Calculated properties

Q: What does DFT-r2SCAN give for hexagonal Ga₃AuLa₃Ge₂ (P-62m, hexagonal)?
A: The formation energy is -0.75 eV/atom.

Task: estimate the r2SCAN+SOC result for a Cs atom occupying a K lattice site (site 1 of 2) in hexagonal dipotassium diselenide (P-62m, hexagonal) (site fraction 1/18) (remark: doubtful: it includes the strain energy of another functional's geometry).
Answer: substitution energy 0.17 eV

Q: What does DFT-HSE06 give for neutral antisite C on the Cd sublattice in rhombohedral CoCdC₂O₆ (R-3, rhombohedral) (40-atom supercell)?
A: The computed widest gap near the Fermi level is 3.889 eV, the computed gap between filled and empty levels is 3.889 eV, the net spin moment of the cell is 12 μB and the largest spin moment on one atom is 2.713 μB.

Q: What does DFT-r2SCAN give for a (110) film of Ru4CuAl5 (about 9 Å thick ({310} on the underlying cubic axes), with Ir for the outermost Ru)?
A: The work function is 4.50 eV.

Q: What does DFT-r2SCAN give for a Sc atom occupying a Ta lattice site in monoclinic Mo₂W₃Ta₂ (C2/m, monoclinic) (dopant: Sc, 12.5%)?
A: The density of states within about 0.4 eV of the Fermi level is 0.487 states/eV per atom.

Task: estimate the DFT-r2SCAN result for a neutral vacant Ni site (site 2 of 3) in hexagonal Ni₇V (P-6m2, hexagonal) (24-atom supercell).
Answer: density of states within about 0.4 eV of the Fermi level 1.475 states/eV per atom

Q: What does DFT-PBEsol give for a rhombohedral NiPt₃(11-20) slab (R-3m, rhombohedral) (5.4 Å thick)?
A: The density of states within about 0.2 eV of the Fermi level is 2.042 states/eV per atom, the spin polarisation near the Fermi level is -27.35 % and the largest spin moment on one atom is 0.862 μB.

Task: estimate the r2SCAN+D3(BJ)-ATM result for a neutral vacant F site in trigonal ZrAgCsF₆ (P312, trigonal) (relative to the pure elements, supercell of 54 atoms).
Answer: formation energy 5.47 eV